First-principles data

According to r2SCAN+U, PZT 50/50 (#99) has a density ρ of 7.82 g/cm3 and a signed distance to the hull of all other phases (positive above) of 21 meV per atom.

According to r²SCAN, a (110)-oriented surface of stannite-type CFTSe (remark: may be polar) has an E_surf of 0.44 J m-2.

At the r²SCAN level, indium vanadate (#63) shows an αV/3 at room temperature (r2SCAN, full QHA) of 4.8 ppm/K and an absolute ratio of negative- to positive-Grüneisen mode contributions to thermal expansion at room temperature, calculated with r²SCAN of 9 %.

At the r²SCAN level, cristobalite-type phosphorus oxynitride (#24) shows a net magnetization of 0.00 μB/atom.

According to r²SCAN, chalcopyrite copper aluminum telluride has a ΔEf of -0.43 eV per atom.

According to r²SCAN, Mo2SeS3 (P63/mmc) has a high-frequency dielectric constant ε∞ (r2SCAN) of 12.01.

At the GGA-PBEsol level, LaPdAs (P63/mmc) shows a bulk modulus of 103 GPa.

According to r²SCAN, RuNb15N16 (Fmm2) has an average volume per atom of 10.7 A^3/atom.

According to r²SCAN, Mn7InN2 (Fm-3m) has a density ρ of 6.80 g/cm3, a signed distance to the hull of all other phases (positive above) of 17 meV per atom, a cohesive energy (E_coh) of 3.76 eV per atom and a density of states at the Fermi level of 0.43 per eV per atom.

At the r²SCAN level, Ba3MgO (#221) shows a bulk modulus of 28 GPa.

At the r2SCAN+rVV10 level, antifluorite disodium oxide shows a density ρ of 2.50 g/cm3 and a cohesive energy (E_coh) of 3.09 eV per atom. When it is measured, the density is 2.39 g/cm³ (298 K) and the cohesive energy is 210 kcal/mol (298 K).

At the r²SCAN level, MnAlSi (#139) shows a ΔE for the lowest-energy site swap of two unlike atoms of 0.49 eV.

According to the study of doping limits (r2SCAN, against HSE06's band edges), Ba2ZnTeO6 (#225) has an n-type pinning energy below the CBM of -0.57 eV and a lowest Fermi level attainable by p-type doping, referenced to the VBM of 0.99 eV.

According to r2SCAN, against HSE06's band edges, a Zn interstitial in Bi12GeO20 (#197) has a position of the defect's donor level below E_CBM of 1.07 eV and a deepest defect level measured from the nearest band edge of 1.07 eV.

At the r²SCAN level, the (11-20) surface of GaAl4Sb5 (R3m) shows a valence band maximum below the vacuum level of 5.01 eV.

According to RPBE, a (0001)-oriented surface of 1T-palladium ditelluride has a hydrogen adsorption energy calculated with the RPBE functional of 0.56 eV.

According to HSE, ordered Mg0.5Zn0.5Se (#122) has a net magnetization of 0.00 μB/atom.

According to r²SCAN, Li4Sn3O8 (#166) has a shear modulus G of 46 GPa and an E-modulus of 119 GPa.

According to r²SCAN, TaN (P-62m) has a density ρ of 14.25 g/cm3, a signed distance to the hull of all other phases (positive above) of -106 meV per atom, a cohesive energy (E_coh) of 7.69 eV per atom and a density of states at the Fermi level of 0.08 per eV per atom. Experimentally, it has a density of 14.1 g/cm³ (hexagonal, directly measured, not X-ray density) and a cohesive energy of 7.8 eV per atom (hexagonal, atomization enthalpy at 298 K, thermochemical cycle).

According to HSE, zircon-type yttrium arsenate (#141) has an electron complexity factor (HSE06) of 1, a me* (HSE06, lightest direction) of 0.45 m0, a largest principal electron effective mass (HSE06) of 0.50 m0, a smallest HSE06 direct gap between the first and second conduction bands near the band edge of 1.99 eV, an assured Fermi surface complexity factor for electrons from HSE06 of 1 and an assured DOS mass md* for electrons from HSE06 of 0.47 m0.

At the LDA level, As3Te4 (#166) shows a net magnetization of 0.00 μB/atom.

At the an optimally tuned hybrid with spin-orbit coupling level, 2H-tungsten diselenide shows a calculated VBM–CBM gap of 1.20 eV. In the lab, it shows a band gap of 1.2 eV (indirect).

According to GGA-PBEsol, Mg6Ir (Cmcm) has a ΔEf of -0.16 eV per atom.

At the r²SCAN level, cubic indium(III) arsenide (#216) shows a density ρ of 5.53 g/cm3, a signed distance to the hull of all other phases (positive above) of -309 meV per atom and a cohesive energy (E_coh) of 3.02 eV per atom. In the lab, it shows a density of 5.67 g/cm³ and a cohesive energy of 145 kcal/mol (four-coordinate structure).